Relaxed structures from a DFT study of SiF3I adsorbed on Si-terminated ZrSi2(021) (axes c < a < b)

They can include metastable forms and reference structures, such as a clean host or a free molecule. Learned potentials proposed many of the starting structures, and made any amorphous part.

A slab (F3ISi37Zr18), relaxed in rev-vdW-DF2 with the first 30 atoms held:
59
Lattice="9.9472 0 0 -3.7619 9.2084 0 0 0 27.5" pbc="T T F"
Si 2.498 0.55 6
Si 4.559 3.619 6
Si 6.621 6.689 6
Si 7.399 1.712 6.352
Si -0.487 4.781 6.352
Si 1.575 7.851 6.352
Zr 9.669 0.187 7.045
Zr 1.783 3.256 7.045
Zr 3.845 6.326 7.045
Zr 4.782 1.242 7.301
Zr 6.844 4.311 7.301
Zr -1.041 7.381 7.301
Si -0.833 2.787 7.993
Si 1.229 5.856 7.993
Si 3.291 8.926 7.993
Si 2.007 0.879 8.345
Si 4.068 3.949 8.345
Si 6.13 7.018 8.345
Si 5.917 2.707 9.291
Si -1.969 5.777 9.291
Si 0.093 8.846 9.291
Si 8.756 0.8 9.642
Si 0.871 3.869 9.642
Si 2.932 6.939 9.642
Zr 3.141 2.345 10.335
Zr 5.202 5.414 10.335
Zr -2.683 8.484 10.335
Zr 6.14 0.33 10.591
Zr 8.202 3.4 10.591
Zr 0.316 6.469 10.591
Si 0.518 1.885 11.275
Si 2.576 4.946 11.275
Si 4.637 8.021 11.272
Si 3.333 0.004 11.68
Si 5.379 3.053 11.682
Si -2.491 6.127 11.661
Si 7.212 1.834 12.603
Si -0.663 4.9 12.591
Si 1.396 7.974 12.592
Si 2.273 2.933 13.038
Si 4.316 6.028 12.966
Si -3.581 9.072 12.972
Zr 6.617 4.469 13.643
Zr -1.268 7.531 13.639
Zr 4.564 1.386 13.721
Zr -0.388 2.491 13.856
Zr 1.668 5.559 13.859
Zr 3.727 8.633 13.87
Si 1.772 0.953 14.501
Si 3.909 4.154 14.514
Si 5.937 7.144 14.511
Si 7.06 1.977 14.942
Si -0.856 5.029 14.929
Si 1.203 8.072 14.93
I 4.344 1.742 17.257
F 1.17 2.833 17.582
F 1.394 0.289 17.976
Si 2.087 1.695 18.19
F 2.194 1.948 19.75

A slab (F3ISi37Zr18), relaxed in rev-vdW-DF2 with the first 30 atoms held:
59
Lattice="9.9472 0 0 -3.7619 9.2084 0 0 0 27.5" pbc="T T F"
Si 2.498 0.55 6
Si 4.559 3.619 6
Si 6.621 6.689 6
Si 7.399 1.712 6.352
Si -0.487 4.781 6.352
Si 1.575 7.851 6.352
Zr 9.669 0.187 7.045
Zr 1.783 3.256 7.045
Zr 3.845 6.326 7.045
Zr 4.782 1.242 7.301
Zr 6.844 4.311 7.301
Zr -1.041 7.381 7.301
Si -0.833 2.787 7.993
Si 1.229 5.856 7.993
Si 3.291 8.926 7.993
Si 2.007 0.879 8.345
Si 4.068 3.949 8.345
Si 6.13 7.018 8.345
Si 5.917 2.707 9.291
Si -1.969 5.777 9.291
Si 0.093 8.846 9.291
Si 8.756 0.8 9.642
Si 0.871 3.869 9.642
Si 2.932 6.939 9.642
Zr 3.141 2.345 10.335
Zr 5.202 5.414 10.335
Zr -2.683 8.484 10.335
Zr 6.14 0.33 10.591
Zr 8.202 3.4 10.591
Zr 0.316 6.469 10.591
Si 0.511 1.877 11.277
Si 2.571 4.955 11.299
Si 4.641 8.025 11.278
Si 5.401 3.054 11.655
Si -2.478 6.127 11.66
Si -0.424 9.185 11.66
Si 7.226 1.828 12.587
Si -0.642 4.896 12.594
Si 1.41 7.951 12.595
Si 2.246 2.933 13.003
Si 4.32 6.02 13.004
Si -3.554 9.069 13.02
Zr 4.56 1.39 13.623
Zr 6.623 4.461 13.623
Zr -1.25 7.521 13.652
Zr -0.398 2.485 13.864
Zr 3.734 8.637 13.864
Zr 1.673 5.558 13.966
Si 3.948 4.028 14.43
Si 1.819 1.014 14.545
Si 5.936 7.141 14.545
Si 7.023 1.964 14.924
Si -0.898 5.018 14.923
Si 1.199 8.143 14.923
I 2.335 5.117 17.069
F -0.781 5.754 18.248
F 0.725 7.829 18.314
Si 0.695 6.259 18.543
F 1.018 5.977 20.069

A slab (F3ISi37Zr18), relaxed in rev-vdW-DF2 with the first 30 atoms held:
59
Lattice="9.9472 0 0 -3.7619 9.2084 0 0 0 27.5" pbc="T T F"
Si 2.498 0.55 6
Si 4.559 3.619 6
Si 6.621 6.689 6
Si 7.399 1.712 6.352
Si -0.487 4.781 6.352
Si 1.575 7.851 6.352
Zr 9.669 0.187 7.045
Zr 1.783 3.256 7.045
Zr 3.845 6.326 7.045
Zr 4.782 1.242 7.301
Zr 6.844 4.311 7.301
Zr -1.041 7.381 7.301
Si -0.833 2.787 7.993
Si 1.229 5.856 7.993
Si 3.291 8.926 7.993
Si 2.007 0.879 8.345
Si 4.068 3.949 8.345
Si 6.13 7.018 8.345
Si 5.917 2.707 9.291
Si -1.969 5.777 9.291
Si 0.093 8.846 9.291
Si 8.756 0.8 9.642
Si 0.871 3.869 9.642
Si 2.932 6.939 9.642
Zr 3.141 2.345 10.335
Zr 5.202 5.414 10.335
Zr -2.683 8.484 10.335
Zr 6.14 0.33 10.591
Zr 8.202 3.4 10.591
Zr 0.316 6.469 10.591
Si 0.514 1.877 11.275
Si 2.575 4.951 11.272
Si 4.641 8.024 11.275
Si 5.395 3.058 11.661
Si -2.491 6.143 11.68
Si -0.444 9.192 11.682
Si 7.222 1.83 12.591
Si -0.666 4.905 12.592
Si 1.389 7.973 12.602
Si 2.255 2.959 12.967
Si 4.304 6.003 12.971
Si -3.551 9.072 13.038
Zr 4.555 1.4 13.642
Zr 6.617 4.462 13.639
Zr -1.259 7.525 13.721
Zr -0.393 2.489 13.859
Zr 1.665 5.564 13.87
Zr 3.735 8.63 13.856
Si 1.848 1.084 14.514
Si 3.875 4.075 14.511
Si 5.895 7.092 14.501
Si 7.029 1.96 14.929
Si -0.859 5.003 14.929
Si 1.236 8.116 14.942
I -1.478 7.879 17.259
F 5.308 9.012 17.561
F 5.497 6.47 17.981
Si 6.208 7.869 18.184
F 6.314 8.135 19.742

A slab (F3ISi37Zr18), relaxed in rev-vdW-DF2 with the first 30 atoms held:
59
Lattice="9.9472 0 0 -3.7619 9.2084 0 0 0 27.5" pbc="T T F"
Si 2.498 0.55 6
Si 4.559 3.619 6
Si 6.621 6.689 6
Si 7.399 1.712 6.352
Si -0.487 4.781 6.352
Si 1.575 7.851 6.352
Zr 9.669 0.187 7.045
Zr 1.783 3.256 7.045
Zr 3.845 6.326 7.045
Zr 4.782 1.242 7.301
Zr 6.844 4.311 7.301
Zr -1.041 7.381 7.301
Si -0.833 2.787 7.993
Si 1.229 5.856 7.993
Si 3.291 8.926 7.993
Si 2.007 0.879 8.345
Si 4.068 3.949 8.345
Si 6.13 7.018 8.345
Si 5.917 2.707 9.291
Si -1.969 5.777 9.291
Si 0.093 8.846 9.291
Si 8.756 0.8 9.642
Si 0.871 3.869 9.642
Si 2.932 6.939 9.642
Zr 3.141 2.345 10.335
Zr 5.202 5.414 10.335
Zr -2.683 8.484 10.335
Zr 6.14 0.33 10.591
Zr 8.202 3.4 10.591
Zr 0.316 6.469 10.591
Si 0.509 1.885 11.298
Si 2.579 4.956 11.277
Si 4.635 8.016 11.277
Si 5.407 3.058 11.659
Si -2.485 6.116 11.66
Si -0.423 9.192 11.654
Si 7.243 1.826 12.594
Si -0.651 4.882 12.594
Si 1.402 7.966 12.587
Si 2.258 2.951 13.002
Si 4.332 5.999 13.02
Si -3.577 9.071 13.004
Zr 4.562 1.391 13.623
Zr -1.262 7.528 13.624
Zr 6.636 4.451 13.652
Zr 1.673 5.567 13.864
Zr 3.726 8.624 13.864
Zr -0.389 2.487 13.967
Si 1.889 0.961 14.43
Si 3.874 4.07 14.545
Si 5.943 7.151 14.545
Si 6.986 1.948 14.923
Si -0.861 5.072 14.923
Si 1.2 8.103 14.924
I 0.261 2.034 17.07
F -1.544 4.655 18.248
F 7.077 2.461 18.302
Si 8.511 3.098 18.539
F -1.055 2.904 20.066

A slab (F3ISi37Zr18), relaxed in rev-vdW-DF2 with the first 30 atoms held:
59
Lattice="9.9472 0 0 -3.7619 9.2084 0 0 0 27.5" pbc="T T F"
Si 2.498 0.55 6
Si 4.559 3.619 6
Si 6.621 6.689 6
Si 7.399 1.712 6.352
Si -0.487 4.781 6.352
Si 1.575 7.851 6.352
Zr 9.669 0.187 7.045
Zr 1.783 3.256 7.045
Zr 3.845 6.326 7.045
Zr 4.782 1.242 7.301
Zr 6.844 4.311 7.301
Zr -1.041 7.381 7.301
Si -0.833 2.787 7.993
Si 1.229 5.856 7.993
Si 3.291 8.926 7.993
Si 2.007 0.879 8.345
Si 4.068 3.949 8.345
Si 6.13 7.018 8.345
Si 5.917 2.707 9.291
Si -1.969 5.777 9.291
Si 0.093 8.846 9.291
Si 8.756 0.8 9.642
Si 0.871 3.869 9.642
Si 2.932 6.939 9.642
Zr 3.141 2.345 10.335
Zr 5.202 5.414 10.335
Zr -2.683 8.484 10.335
Zr 6.14 0.33 10.591
Zr 8.202 3.4 10.591
Zr 0.316 6.469 10.591
Si 0.514 1.88 11.277
Si 2.576 4.951 11.275
Si 4.639 8.022 11.277
Si 5.394 3.059 11.665
Si -2.493 6.133 11.672
Si -0.436 9.196 11.672
Si 7.221 1.831 12.594
Si -0.664 4.901 12.591
Si 1.395 7.971 12.597
Si 2.258 2.944 12.986
Si 4.312 6.003 12.986
Si -3.557 9.074 13.019
Zr 4.557 1.393 13.645
Zr 6.621 4.464 13.646
Zr -1.26 7.525 13.669
Zr -0.394 2.49 13.865
Zr 1.667 5.562 13.87
Zr 3.732 8.631 13.862
Si 1.831 1.045 14.523
Si 3.874 4.074 14.521
Si 5.915 7.123 14.507
Si 7.029 1.96 14.934
Si -0.854 5.02 14.929
Si 1.217 8.102 14.936
F 6.426 5.085 17.546
I -1.691 7.864 17.691
F 5.03 7.154 18.17
Si 6.426 6.439 18.37
F 6.568 6.068 19.902
